First-principles data

AlMn2Pt3 in Cmmm, orthorhombic
functional: r²SCAN
total magnetic moment per atom: 0.0 μB per atom

Au2CLa8 in C2/m, monoclinic
functional: r²SCAN
total magnetic moment per atom: 0.0 μB per atom